{"compound": "VTi₂SiC₄", "space_group": "P3m1", "system": "-1% uniaxial strain along [11-20]", "method": "HSE12s", "density of states within about 0.2 eV of the Fermi level [states/eV per atom]": 0.196, "energy relative to the unstrained cell [meV/atom]": 1.025, "uniaxial stress, positive in tension [GPa]": -2.803}